Computed values

Q: What does DFT-PBE give for a (11-20)-oriented surface of ordered AlP0.6As0.4 (R3m, rhombohedral) (film 7.9 angstroms in thickness)?
A: The calculated energy band gap is 1.25 eV.

Task: estimate the r2SCAN+D4 result for a (100)-oriented surface of Cd2S3Zn (C2, monoclinic) (film 6.0 angstroms in thickness).
Answer: calculated energy band gap 2.35 eV

Q: What does HSE06@PBE give for GeHfO8Sn2 (P2/m, monoclinic)?
A: The calculated energy band gap is 3.30 eV.

Task: estimate the PBE0@PBE result for a (0001)-oriented surface of quartz (O2Si) (P3221, trigonal) (film 5.5 angstroms in thickness).
Answer: calculated energy band gap 6.28 eV
Experiment gives bulk O2Si (quartz, P3121) a band gap of 9.0 eV (approximate).

Task: estimate the DFT-HSE06 result for a (001)-oriented surface of B1 MgO (film 8.5 angstroms in thickness).
Answer: calculated energy band gap 4.90 eV
Experimentally, bulk MgO (Fm-3m) has a band gap of 7.83 eV.

Task: estimate the DFT (LDA) result for a (001)-oriented surface of diamond-cubic Ge (Fd-3m, cubic) (H-passivated thin film, t = 5.7 Å).
Answer: calculated energy band gap 1.87 eV

Task: estimate the HSE06@PBE result for a (100)-oriented surface of ordered Ga0.8Al0.2P (Imm2, orthorhombic) (film 3.9 angstroms in thickness).
Answer: calculated energy band gap 2.75 eV

Task: estimate the HSE06@PBE result for the (11-20) surface of AlInO3 (R3c) (5.2 Å film).
Answer: calculated energy band gap 3.12 eV

Q: What does PBE0@PBE give for CdMg9O12Zn2 (C2/m, monoclinic)?
A: The calculated energy band gap is 5.15 eV.

Task: estimate the HSE06@PBE result for the (010) surface of CsInSe3 (P21/c) (11.8 Å film).
Answer: calculated energy band gap 2.56 eV

Q: What does DFT-HSE06 give for a (10-10) film of Sr (about 11 Å thick, with Pb for the outermost Sr)?
A: The calculated energy band gap is 0.00 eV.

Task: estimate the HSE06@PBE result for Ba4O8PbSn (P2/m, monoclinic).
Answer: calculated energy band gap 2.64 eV

Q: What does DFT-HSE06 give for a (010)-oriented surface of Na2S (Pnma, orthorhombic) (film 8.6 angstroms in thickness)?
A: The calculated energy band gap is 2.76 eV.

Q: What does DFT-PBE give for a (100)-oriented surface of ordered Sn0.5Si0.5 (Pmma, orthorhombic) (H-passivated thin film, t = 8.5 Å)?
A: The calculated energy band gap is 0.00 eV.

Q: What does HSE06@PBE give for a (110)-oriented surface of O5Ta2 (Cmmm, orthorhombic) (film 14.9 angstroms in thickness)?
A: The calculated energy band gap is 4.13 eV.
In the lab, bulk O5Ta2 (phase not stated) shows a band gap of 3.9 eV.

Q: What does HSE03 give for TlAg3Se2 (C2/m)?
A: The calculated energy band gap is 0.94 eV.

Q: What does HSEsol give for ordered Mg2Si0.5Ge0.5 (P4/mmm, tetragonal)?
A: The calculated energy band gap is 0.39 eV.

Task: estimate the HSE06@PBE result for C6GePb3Si2 (P31m, trigonal).
Answer: calculated energy band gap 1.26 eV

Task: estimate the HSE06@PBE result for ordered W0.5Mo0.5S1.5Se0.5 (Cm, monoclinic).
Answer: calculated energy band gap 1.45 eV

Task: estimate the LAK result for CuPtS2 (P4/mmm, tetragonal).
Answer: calculated energy band gap 0.00 eV

Task: estimate the RPBE result for a (100)-oriented surface of ordered Cd0.5Hg0.5S (Pmn21, orthorhombic) (film 8.3 angstroms in thickness).
Answer: calculated energy band gap 1.51 eV

Q: What does HSE06@PBE give for a (100)-oriented surface of BrHOPb (Pnma, orthorhombic) (film 10.9 angstroms in thickness)?
A: The calculated energy band gap is 3.79 eV.

Task: estimate the DFT (LDA) result for AsBa6N2P (Fm-3m, cubic).
Answer: calculated energy band gap 0.00 eV

Q: What does DFT-r2SCAN give for ordered LiMg0.5Zn0.5Ag2 (C2/m, monoclinic)?
A: The calculated energy band gap is 0.00 eV.